Calculated properties

Task: estimate the HSE06 (relaxed in HSE06) result for a single H trapped at an O vacancy in amorphous In–W–O with an In:W cation ratio of 14:1 (remark: a learned potential made the glass; not checked against measurements; the RPA puts such levels lower in energy; single trapped electrons weren't searched, and may be lower in hybrids; some of its traps are shallow in r2SCAN, and may ionise in a larger cell; leaves out sites that trap nothing; at some sites another trap is over 1 eV lower).
Answer: standard deviation of the (+1/-1) charge transition level over sites 0.31 eV and std. dev. of ε(+1/-1) across sites, each charge state taken after any hop to lower energy 0.24 eV

Task: estimate the harmonic transition-state theory on RPBE//rev-vdW-DF2 result for the reaction Co(iPr-amd)2* → Co(CH3CH(CH3)NC(CH3)NC(CH3)CH3)(iPr-amd)* + H* on Co/Si-terminated CoSi(100) precovered with 0.6 iPr-amd per nm² (1.56 nm² cell, iPr-amd: N,N'-diisopropylacetamidinate) (remark: DFT didn't follow the whole path; may be too fast, as any rise to the separated fragments isn't counted; may be bound too weakly, as this method favours another spin).
Answer: log10 of the probability of reaction per impinging gas molecule at 300 °C, provided the layer does not block it -42.4